Task: estimate the RPBE//r2SCAN+rVV10 result for the reaction O-H* + Cu(hfac)2 → O-Cu(hfac)* + Hhfac (first ligand exchange) on α-cristobalite SiO2(101) surface with a single-silanol density of 4.9 nm⁻² (1.63 nm² cell) (remark: not checked against measurements).
Answer: adsorption energy before reaction, E(adsorbed) − E(separated) 0.54 eV, reaction energy after desorption of the gaseous product, relative to the separated reactants 0.92 eV, pre-desorption reaction energy, from separated reactants to adsorbed products 1.39 eV and energy cost of desorbing the gaseous product from the surface -0.47 eV

Q: What does HSE06-D3(BJ)//r2SCAN+rVV10 give for the reaction Si-N-H* + AlCl3 → Si-N-AlCl2* + HCl (next cycle's ligand exchange; following N-H* + SiCl4 → N-SiCl3* + HCl and then N-SiCl3* + NH3 → N-SiCl2(NH2)* + HCl and then N-SiCl2(NH2)* + NH3 → N-SiCl(NH2)2* + HCl and then N-SiCl(NH2)2* + NH3 → N-Si(NH2)3* + HCl; the grafted Si is bonded to one NH of the surface) on β-Si3N4(0001) with 6.0 NH2 and 6.0 NH per nm² (1.50 nm² cell) (remark: not checked against measurements)?
A: The E(pre-reaction complex) − E(surface) − E(gas-phase reactant) is -2.56 eV, the ΔE from infinitely separated reactants to infinitely separated products is -1.45 eV, the pre-desorption reaction energy E_rxn (vs. separated reactants) is -1.82 eV and the ΔE for desorption of the volatile product is 0.37 eV.

Task: estimate the HSE06-D3(BJ)//r2SCAN+rVV10 with a ωB97M-V cluster correction result for the etch step (*Ge)(*GeH)2GeH + CF2(g) → (*Ge)(*GeH)GeH-CF2-*GeH (CF2 inserting into the Ge-Ge chain bond) on H-terminated Ge(110) (one H per surface Ge atom) (1.36 nm² cell) (remark: not checked against measurements).
Answer: E_ads = E(surface + reactant) − E(surface) − E(reactant) -0.14 eV and reaction energy from separated reactants to product -1.11 eV

Task: estimate the RPBE//r2SCAN+rVV10 result for the etch step (*Si)GeI3 + H2O(g) → *SiH + GeI3(OH)(g) (H2O breaking the last Ge-Si back bond) on H-terminated Si(111) (one H per surface Si atom) (1.15 nm² cell) (remark: not checked against measurements).
Answer: E_ads = E(surface + reactant) − E(surface) − E(reactant) 0.03 eV, relative energy of the separated products (separated reactants = 0) -0.24 eV, energy change on forming the adsorbed products from the separated reactants -0.03 eV and energy required to desorb the volatile reaction product -0.21 eV

Q: What does rev-vdW-DF2//r2SCAN+rVV10 give for the etch step *HfF + HF(g) → *HfF-F + H (on 1 O), where F is shared with Hf (HF splitting its H-F bond; once the site has reacted with 1 HF) on clean amorphous HfO2 surface (1.19 nm² cell) (remark: not checked against measurements; one patch of a glass that a learned potential made)?
A: The E_ads of the reactant prior to reaction (more negative = stronger binding) is -0.49 eV and the reaction energy from the separated reactants to the product is -0.30 eV.

Task: estimate the rev-vdW-DF2//r2SCAN+rVV10 result for the reaction Ga(CH3)3(g) → Ga(CH3)2* + CH3* (dissociative adsorption; Ga(CH3)2 goes to the N atom and CH3 to the Ga atom) at two bonded surface atoms (bare Ga and bare N) on clean GaN(10-10), strained by −1.5% in its plane (1.28 nm² cell) (remark: not checked against measurements).
Answer: adsorption energy before reaction, E(adsorbed) − E(separated) -1.43 eV and reaction energy relative to the separated reactants -2.33 eV